According to HSE, rubidium lithium lead oxide (Rb$_{2}$Li$_{2}$PbO$_{4}$) (C2/m) has a theoretical least direct gap of 3.13 eV, a theoretical band gap with spin-orbit coupling of 3.01 eV and a theoretical least direct gap with spin-orbit coupling of 3.14 eV.

According to HSE, sodium molybdenum rhenium oxide (Na$_{2}$MoReO$_{6}$) (P2$_{1}$/c) has a theoretical least direct gap of 0.64 eV.

According to r2SCAN+rVV10, barium magnesium uranium telluride (Ba$_{2}$MgUTe$_{5}$) (Cmc2$_{1}$) has a theoretical least direct gap of 0.62 eV and a theoretical band gap with spin-orbit coupling of 0.23 eV.

According to HSE, lanthanum gadolinium sulfide (LaGd$_{3}$S$_{6}$) (P2$_{1}$/m) has a theoretical least direct gap of 1.88 eV.

At the HSE level, C$_{10}$H$_{12}$N$_{2}$OS$_{2}$ (P$\bar{1}$) shows a theoretical least direct gap of 3.26 eV and a theoretical band gap with spin-orbit coupling of 3.10 eV.

At the HSE level, Cs$_{2}$SeBr$_{2}$F$_{4}$ (I4/mmm) shows a theoretical least direct gap of 2.27 eV and a theoretical band gap with spin-orbit coupling of 2.25 eV.

According to HSE, C$_{17}$H$_{11}$MnN$_{5}$S$_{2}$ (C2/c) has a theoretical least direct gap of 2.80 eV.

At the HSE level, C$_{13}$H$_{13}$BrF$_{3}$NO$_{5}$ (P$\bar{1}$) shows a theoretical least direct gap of 4.65 eV and a theoretical band gap with spin-orbit coupling of 4.61 eV.

At the HSE level, Ba3YSb3 (C2/c) shows a theoretical least direct gap of 0.96 eV, a theoretical band gap with spin-orbit coupling of 0.68 eV and a theoretical least direct gap with spin-orbit coupling of 0.90 eV.

According to HSE, Ba3Ho2Cu2PtO10 (C2/m) (remark: 4f levels left out) has a theoretical least direct gap of 3.51 eV and a theoretical band gap with spin-orbit coupling of 3.43 eV.

At the HSE level, SrTcCl6 (R-3) shows a theoretical least direct gap of 3.13 eV.

At the HSE level, LaRhSbO6 (P312) shows a theoretical least direct gap of 1.79 eV.

At the GW (G0W0 from r2SCAN) level, SnMg$_{2}$SiN$_{4}$ (I$\bar{4}$2m) shows a theoretical least direct gap of 3.58 eV, a quasiparticle weight at valence top of 0.77, a quasiparticle weight at conduction bottom of 0.81, a theoretical band gap with spin-orbit coupling of 3.05 eV and a theoretical least direct gap with spin-orbit coupling of 3.58 eV.

According to HSE, potassium lithium uranium telluride (KLiUTe$_{3}$) (Cmcm) has a theoretical least direct gap of 1.81 eV.

According to HSE, Pb$_{2}$Cs$_{3}$Br$_{3}$Cl$_{4}$ (Immm) has a theoretical least direct gap of 2.76 eV, a theoretical band gap with spin-orbit coupling of 1.83 eV and a theoretical least direct gap with spin-orbit coupling of 1.83 eV.

At the r2SCAN+rVV10 level, potassium calcium copper chloride (KCaCuCl$_{4}$) (P2$_{1}$/m) shows a theoretical least direct gap of 3.22 eV.

According to HSE, C$_{12}$H$_{13}$NO$_{6}$ (P$\bar{1}$) has a theoretical least direct gap of 3.73 eV and a theoretical band gap with spin-orbit coupling of 3.68 eV.

According to r2SCAN+U, Ba$_{7}$CrB$_{6}$O$_{18}$ (P$\bar{1}$) has a theoretical least direct gap of 0.61 eV.

According to HSE, Hg2Zn2O2(SeO4)2·H2O (Pbcm) has a theoretical least direct gap of 3.50 eV, a theoretical band gap with spin-orbit coupling of 3.33 eV and a theoretical least direct gap with spin-orbit coupling of 3.48 eV.

According to HSE, C$_{36}$H$_{28}$N$_{2}$NiO$_{2}$ (P$\bar{1}$) has a theoretical least direct gap of 2.68 eV and a theoretical band gap with spin-orbit coupling of 2.66 eV.

At the HSE level, rubidium tin oxide (Rb$_{4}$SnO$_{3}$) (Cc) shows a theoretical least direct gap of 2.75 eV, a theoretical band gap with spin-orbit coupling of 2.69 eV and a theoretical least direct gap with spin-orbit coupling of 2.75 eV.

At the HSE level, Sr9H14O2 (P-3) shows a theoretical least direct gap of 3.92 eV and a theoretical band gap with spin-orbit coupling of 3.79 eV.

According to HSE, C$_{8}$H$_{8}$O$_{4}$F$_{2}$ (P$\bar{1}$) has a theoretical least direct gap of 3.32 eV and a theoretical band gap with spin-orbit coupling of 3.29 eV.

According to HSE, Ga$_{2}$SbOCl$_{7}$ (P2$_{1}$/m) has a theoretical least direct gap of 5.04 eV, a theoretical band gap with spin-orbit coupling of 4.92 eV and a theoretical least direct gap with spin-orbit coupling of 4.96 eV.

At the r2SCAN+rVV10 level, RbPaOS2 (P21/m) shows a theoretical least direct gap of 2.54 eV and a theoretical band gap with spin-orbit coupling of 2.35 eV.

According to HSE, sodium lanthanum bismuth sulfide (Na$_{2}$LaBiS$_{4}$) (P2/m) has a theoretical least direct gap of 2.87 eV, a theoretical band gap with spin-orbit coupling of 2.09 eV and a theoretical least direct gap with spin-orbit coupling of 2.39 eV.

At the HSE level, Ag4ClF3 (Pmmn) shows a theoretical least direct gap of 2.19 eV and a theoretical band gap with spin-orbit coupling of 1.36 eV.

At the HSE level, GaPTeSe$_{3}$ (P1) shows a theoretical least direct gap of 2.09 eV, a theoretical band gap with spin-orbit coupling of 1.60 eV and a theoretical least direct gap with spin-orbit coupling of 2.09 eV.

According to r²SCAN, cobalt ruthenium arsenide (CoRuAs$_{4}$) (P2/m) has a theoretical least direct gap of 0.23 eV.

At the GW (G0W0 from HSE06) level, Ge5Te4Se (C2/m) shows a theoretical least direct gap of 0.39 eV, a quasiparticle weight at valence top of 0.78 and a quasiparticle weight at conduction bottom of 0.78.

At the r2SCAN+rVV10 level, ThGeI$_{6}$ (P$\bar{3}$1m) shows a theoretical least direct gap of 2.52 eV and a theoretical band gap with spin-orbit coupling of 2.24 eV.

According to HSE, C$_{6}$H$_{20}$N$_{4}$Si (P$\bar{1}$) has a theoretical least direct gap of 5.27 eV and a theoretical band gap with spin-orbit coupling of 5.13 eV.